Calculated properties

With r²SCAN+rVV10, we obtain for CaMg3Cl8 (C2/m) an alloy formation enthalpy from the P-3m1 parent compounds MgCl2 and CaCl2 of 20.01 meV/atom.